First-principles data

Formula, Case, Theory, Remark, Result
near-interface Si dangling bond with two Si and one Ge back-bonds in the HfO2/SiO2/Si-strained Si0.75Ge0.25(001) stack, "0.4 Å into the Si0.75Ge0.25 from interface 1, the upper (001) face of Si0.75Ge0.25 against SiO2, total charge -1, reaction: Si-H → H in one of that atom's back bonds", HSE06 hybrid DFT, one path at one site in one model; the bonds that change differ from those named; this method missed its lab check, reverse activation energy 0.33 eV
clean ruthenium (0001) surface, "reaction RuCp2 → Ru(C5H5)* + C5H5* (dissociative adsorption), in-plane supercell area 1.01 nm²", rev-vdW-DF2//r2SCAN+rVV10, r2SCAN+rVV10 missed its lab check on barriers; a higher saddle may lie on the way; crowded by its periodic images; the saddle covers only a later part of the step; the saddle covers only part of the step; the saddle may be that of another motion, reverse activation energy 0.69 eV
4H-SiC(11-20) (rest of the surface covered with H), "reaction AlCl3(g) → AlCl2* + Cl* (dissociative adsorption; AlCl2 goes to the C atom and Cl to the Si atom) at two bonded surface atoms (bare Si and bare C), A_cell = 1.07 nm²", rev-vdW-DF2//r2SCAN+rVV10, r2SCAN+rVV10 missed its lab check on barriers; a higher saddle may lie on the way; the saddle covers only a later part of the step; the saddle covers only part of the step, reverse activation energy 0.06 eV
"hydroxylated TiO2 (anatase) (001), 4.7 terminal OH/nm^2", "reaction O-H* + SiH3(NiPr2) → O-SiH3* + HNiPr2 (first ligand exchange), in-plane supercell area 1.28 nm²", r2SCAN+rVV10, this method missed its lab check on barriers; a barrierless path may exist; a higher saddle may lie on the way; the saddle covers only a later part of the step; the saddle covers only part of the step, ΔE‡_rev (adsorbed products) 0.30 eV
unmodified (001) face of monoclinic-phase WO3, "etch step HF(g) → F (on 1 W) + H (on 1 O) (HF splitting its H-F bond, starting over W and O), 1.08 nm² slab cell", ωB97M-V//r2SCAN+rVV10, not checked against measurements; the product is barely a minimum, reverse activation energy 0.04 eV
a Si dangling bond (backed by three O) near the interface of SiO2 on Si0.5Ge0.5(001) strained to Si, "3.6 Å into the amorphous SiO2 from interface 2, total charge 0, reaction: Si-H + H2O → Si-OH + H2", RPBE, one path at one site in one model; an end point may not be fully relaxed; the products have a lower arrangement; not checked against measurements, reverse activation energy 1.81 eV; energy of the final state relative to the initial state -0.41 eV
"alpha-cristobalite SiO2 (101) surface, single silanol coverage 4.9 /nm²", "reaction O-GaMe2* + O3 → O-GaMe(OOOMe)* (oxidant's insertion; following O-H* + GaMe3 → O-GaMe2* + CH4; the grafted Ga is bonded to one O and one OH of the surface), in-plane supercell area 1.63 nm²", r2SCAN+rVV10, not checked against measurements; a higher saddle may lie on the way; a lower path may exist; one determinant describes ozone poorly; the saddle covers only a later part of the step; the saddle covers only part of the step; the saddle may be that of another motion, reverse activation energy 2.27 eV
Ta(110) with 0.8 Cl per nm² on its terrace, "etch step *TaCl + *Cl → TaCl2(g) (the Ta is an adatom, and takes Cl from the terrace), 1.23 nm² cell", r2SCAN+rVV10, not checked against measurements; a higher saddle may lie on the way; the product is barely a minimum, "barrier for the reverse step, starting from the adsorbed products 0.02 eV"
dangling orbital on indium coordinated by two As and one O in the vicinity of the interface that HfO2 forms with the In-terminated (001) surface of InAs, "0.3 Å into the InAs from interface 1, the upper cation-terminated (001) face of InAs against HfO2, total charge 0, reaction: among the atoms of In• + HF, a step that breaks As-In and F-H and forms As-H", LC-ωPBE, one path at one site in one model; a more direct path may be much lower; not checked against measurements, reverse activation energy 0.99 eV
Si DB with Si_2O backbonding near the Al2O3/Si(001) interface, "0.6 Å into the Si from interface 1, the upper (001) face of Si against Al2O3, total charge 0, reaction: Si-H → bare Si + H on a nearby anion", HSE06 hybrid DFT, one path at one site in one model; the products have a lower arrangement; this method missed its lab check, reverse activation energy 0.25 eV; energy of the final state relative to the initial state 1.72 eV
three-Ga-backed N dangling-bond trap near the Al2SiO5-on-GaN(0001) interface, "1.0 Å into the GaN from interface 2, the N face, (000-1), of GaN against Al2SiO5, total charge 0, reaction: N-H → bare N + H on a nearby anion", HSE06 hybrid DFT, one path at one site in one model; the products have a lower arrangement; not checked against measurements, reverse activation energy 0.11 eV; energy of the final state relative to the initial state 1.74 eV
amorphous InGaZnO4 with 6.9 × 10¹⁴ OH groups/cm², "reaction OH* + H2S → SH* + H2O (surface group's replacement), A_cell = 1.16 nm²", r2SCAN+rVV10, not checked against measurements; a higher saddle may lie on the way; one patch of a glass that a learned potential made; other bonds change too; the saddle covers only a later part of the step; the saddle covers only part of the step, reverse activation barrier from an intermediate 0.60 eV
"As dangling bond backed by two Ga and one As, near the Al2O3/As-terminated GaAs(001) interface", "1.2 Å into the GaAs from interface 1, the upper As-terminated (001) face of GaAs against Al2O3, total charge 0, reaction: As-H → bare As + H in a nearby bond", RPBE, one path at one site in one model; the products have a lower arrangement; not checked against measurements, reverse activation energy 0.67 eV; energy of the final state relative to the initial state 0.30 eV
clean cobalt (0001) surface, "reaction MoF6 → MoF5* + F* (dissociative adsorption), in-plane supercell area 0.84 nm²", RPBE//r2SCAN+rVV10, r2SCAN+rVV10 missed its lab check on barriers; a higher saddle may lie on the way; the saddle covers only a later part of the step; the saddle covers only part of the step, reverse activation energy 0.25 eV
silicon dangling bond with three oxygen back bonds near the interface between SiO2 and the polar surfaces of 4H-SiC, "4.6 Å into the amorphous SiO2 from interface 1, the Si face, (0001), of 4H-SiC against SiO2, total charge 0, reaction: Si-H + H2S → Si-SH + H2", RPBE, one path at one site in one model; an end point may not be fully relaxed; the path dips below its end; the products have a lower arrangement; not checked against measurements, reverse activation energy 2.06 eV; energy of the final state relative to the initial state -0.37 eV
β-Si3N4(0001) with 6.0 NH2 and 6.0 NH per nm², "reaction N-H* + Si(nPr)Cl3 → N-Si(nPr)Cl2* + HCl (first ligand exchange), 1.50 nm² cell", rev-vdW-DF2//r2SCAN+rVV10, r2SCAN+rVV10 missed its lab check on barriers; other bonds change too, "ΔE‡_rev, largest rise from a minimum to a saddle 1.20 eV"